Simulation summary

Compound, Symmetry, Case, Method, Result
ordered Cd₀.₅Zn₀.₅SnO₃, R3, -, PBE0@PBE, theoretical bandgap 3.64 eV
Cs₂In₂Br₃F₃, R3m, +1.2% biaxial strain in the (0001) plane, DFT-LDA, atomic volume 26.3 Å³ per atom
CaNb2O6, R3, -, HSE06@PBE, theoretical bandgap 5.10 eV
ordered Sc₀.₅In₀.₅N, P3m1, -, SevenNet-0 (machine-learned potential), atomic volume 15.3 Å³ per atom